Calculated properties

harmonic transition-state theory on r²SCAN+rVV10//rev-vdW-DF2 run on the reaction Sc(CH3C(CH2)CH3)Br2* → ScBr2* + CH3C(CH2)CH3* on Al/Sc-terminated Al3Sc(111) (remark: the same calculation in rev-vdW-DF2 missed its lab check on barriers) finished: log10 of the forward rate constant in s⁻¹ at 200 °C = 3.4, log10 of the forward rate constant in s⁻¹ at 300 °C = 4.9, log10 of the forward rate constant in s⁻¹ at 400 °C = 5.9, log10 of the reverse rate constant in s⁻¹ at 300 °C, per site at unit coverages = 8.5
PBEsol run on Ru (ruthenium) [P63/mmc], F interstitial at a basal ⟨a⟩ edge dislocation, Burgers vector 1/3⟨11-20⟩, line along ⟨1-100⟩, glide plane (0001), one defect per 9.3 Å of line (remark: the same calculation in r2SCAN missed its lab check in other metals) finished: segregation energy to the dislocation, sign chosen so that positive means attraction = 3.99 eV
harmonic transition-state theory on rev-vdW-DF2 run on the reaction SiH2Cl* → SiH2* + Cl* on Si-terminated HfSi(210) (axes b < c < a) (remark: this method missed its lab check on barriers) finished: log10 of the forward rate constant in s⁻¹ at 200 °C = 12.5, log10 of the forward rate constant in s⁻¹ at 300 °C = 12.6, log10 of the forward rate constant in s⁻¹ at 400 °C = 12.6, log10 of the reverse rate constant in s⁻¹ at 300 °C, per site at unit coverages = 8.7
harmonic transition-state theory on r²SCAN+rVV10//rev-vdW-DF2 run on CHC(C)CHCHC* dissociation to CHCHC* + CHCC* on NiSi2(111)-Si (remark: the same calculation in rev-vdW-DF2 missed its lab check on barriers; the surface itself rearranges) finished: log10 of the forward rate constant in s⁻¹ at 200 °C = 3.0, log10 of the forward rate constant in s⁻¹ at 300 °C = 4.8, log10 of the forward rate constant in s⁻¹ at 400 °C = 6.0, log10 of the reverse rate constant in s⁻¹ at 300 °C, per site at unit coverages = 8.1
HSE06 + Boltzmann transport with a constant mean free path run on B2 Ta3 [P4/mbm], r2SCAN structure (remark: the same calculation in r2SCAN missed its lab check) finished: ordinary Hall effect (OHE) coefficient in a weak a-axis magnetic field at 295 K (negative for electrons) = 2.77 ×10⁻¹⁰ m³/C, low-field ordinary Hall coefficient RH at 295 K for B ∥ c = 3.29 ×10⁻¹⁰ m³/C, orientation-averaged normal Hall coefficient at 295 K (low field, negative for n-type conduction) = 2.94 ×10⁻¹⁰ m³/C
DD-PBE0 run on interstitial H in non-crystalline In-Zn oxide of metal ratio In:Zn = 1:5, 150-atom sample no. 5, Fermi level at the conduction band minimum, against ½H2 (remark: a learned potential made the glass; the activation energy is too high, to judge by measurements) finished: formation plus migration energy for long-range diffusion, from the lowest-energy site, charge state +1 = 0.55 eV
ωB97X-D3(BJ) run on gaseous i-C3F7CN⁺, doublet, much stretched, cation of: heptafluoroisobutyronitrile (remark: DFT may falsely share the charge between the ion's pieces) finished: maximum Hirshfeld Nα − Nβ on one F atom = 0.11, lowest spin population on an individual carbon atom from Hirshfeld analysis = -0.02, maximum Hirshfeld Nα − Nβ on one C atom = 0.29, integrated spin density on the N atom (Hirshfeld partitioning) = 0.22
r²SCAN on r²SCAN+rVV10 geometries run on clean (100) surface of germanium with p(2×2) ordering of buckled dimers, Zn atom (in C2H5Zn; bonded to C, and to Ge of the surface) of reacted ZnEt2 (split into C2H5Zn (on Ge) and C2H5 (on Ge)), coverage 0.78 per nm² (remark: other products may be lower) finished: ground-state partial charge on Zn from Bader analysis = 0.54 e, Bader charge on Zn in the core-hole state, including the charge of the hole = 0.88 e, number of electrons gained by the adsorbate on core-hole formation from Bader analysis, which overestimates the charge transfer = 0.50